DFT results

β-ZrF4(100) with one added ZrF4 unit, reaction Zr* + F* + Htfac(g) → Zr(tfac)* + HF(g) (tfac = trifluoroacetylacetonate) at the added Zr atom (originally bonded to 6 F), 1.54 nm² cell / rev-vdW-DF2//r2SCAN+rVV10 (remark: not checked against measurements) / energy change on ligand uptake: -0.54 eV
α-arsenic telluride, point defect Cᵢ / r2SCAN+rVV10 with HSE06 band edges (remark: a lower state may be missing; spin-orbit coupling matters here, and is left out; this method missed its lab check) / charge-state transition level (2+/+) referenced to the VBM: 0.34 eV / charge-state transition level (2+/+) under the CBM: 0.42 eV
alpha-Al2O3 (space group R-3c), Ir on Al's site, charge -1, spin 1/2, about C1 symmetry, nucleus: Ir with 6 O at 2.04 to 2.27 Å, part of the defect and with the most spin / PBEsol on HSE06 geometries (remark: transition-metal guests' couplings missed their lab check; much of the isotropic part may be the PAW potential's error; the PAW potential made test molecules' isotropic parts too large; the orbital term is left out, and may be large; the isotropic part lacks core polarization) / Fermi contact hyperfine coupling of ¹⁹³Ir: 29.7 MHz
HfZrO4 (space group Pc), Al on Zr's site next to W on Hf's site, polar orthorhombic phase, Hf and Zr in alternate (001) planes, charge -2, spin 3/2, about C1 symmetry, nucleus: Zr with 7 O at 2.02 to 2.41 Å, 3.06 Å from the atom with the most spin / DD-PBE0 on HSE06 geometries (remark: hardly checked against measurements for such a metal; the isotropic part lacks core polarization) / ⁹¹Zr dipolar hyperfine term T (A∥ = a_iso + 2T): -1.03 MHz
one Zr atom filling a monovacancy 2.1 Å beneath the Cu(111) surface / RPBE on rescaled rev-vdW-DF2 geometries (remark: the same calculation in rev-vdW-DF2 missed its lab check on pure metals) / Zr_Cu defect formation energy with chemical potentials from solid Zr and solid Cu: 0.32 eV / segregation energy ΔE_seg referenced to a like site 4.1 Å beneath the surface (negative values favour this site): -0.11 eV
W (space group Im-3m), randomly placed Rh atoms on W sites, 12.0 per 100 lattice sites / DFT-PBEsol / minimum interatomic distance r_min for Rh-Rh pairs: 2.72 angstrom / smallest separation between any rhodium atom and its nearest tungsten neighbour: 2.56 angstrom / minimum interatomic distance r_min for W-W pairs: 2.61 angstrom
α-quartz SiO2(0001) with 9.7 geminal silanols per nm², after 6.3 exchanges per nm² of OH for F, one impact of a neutral 25 eV Ar atom, incident along the normal, on a line that passes 0.42 Å from F at the top and 1.70 Å from H 0.1 Å below the top, slab at 0 K, depths below the host's highest atom, negative above it / r2SCAN molecular dynamics (remark: the total energy wasn't well conserved; one trajectory, not a mean) / projectile kinetic energy at 71.2 fs: 0.88 eV / projectile kinetic energy at 111.7 fs: 0.12 eV / projectile kinetic energy at 152.2 fs: 0.22 eV / projectile kinetic energy at 233.2 fs: 0.45 eV / projectile kinetic energy at 273.7 fs: 0.46 eV
beta-gallium oxide, Hᵢ–Sn_Ga center, charge state 0, at the Ga site coordinated by 6 O at 1.94–2.07 Å / DFT (r2SCAN) / O Bader charge (mean of 2 atoms, 1.7 Å from defect centre): -1.29 e / Ga Bader charge (mean of 2 atoms, 2.2 Å from defect centre): 1.86 e / Bader charge of one O atom 2.5 Å from the defect center: -1.31 e / O Bader charge (mean of 2 atoms, 2.6 Å from defect centre): -1.30 e / Bader charge of one O atom 2.8 Å from the defect center: -1.30 e / O Bader charge (mean of 2 atoms, 3.2 Å from defect centre): -1.31 e
gaseous MoH(SiHF2)(EtCp)2 / ωB97X-D3(BJ) / total dipole moment: 5.01 D
In-Ga-Zn oxide (amorphous, 2:3:1 metal atomic ratio), O atom (of a hydroxyl; neighbours Ga at 2.10 Å (which has 6 O), In at 2.29 Å (6 O), Zn at 2.32 Å (5 O); H at 0.989 Å; 0.99 Å from the defect) at interstitial H (charge +1; as a hydroxyl; nearest metals Ga at 2.5 Å, Zn at 2.6 Å, Zn at 2.8 Å, In at 2.9 Å and In at 2.9 Å) / r2SCAN ΔSCF (remark: a learned potential made the glass; without the cell's charged background, about 0.2 eV higher per unit of positive charge) / ΔE_B(O 1s) with respect to the pristine-film O average: 0.89 eV
4H-silicon carbide, P_Si–O_C center, 4H polytype, charge state +2, point group Cs / DFT (r2SCAN) / mean separation of the defect's phosphorus atom from 3 neighbouring carbon atoms: 1.788 angstrom / mean separation of the defect's oxygen atom from 3 neighbouring silicon atoms: 1.845 angstrom / total spin moment m_spin: 1 μ_B
ordered Ga₀.₁₂₅Al₀.₈₇₅N (space group Cm), point defect Gd_Ga, alloy with an ordered atomic arrangement / DFT (r2SCAN) / Bader charge on Gd for defect charge state q = 0: 1.86 e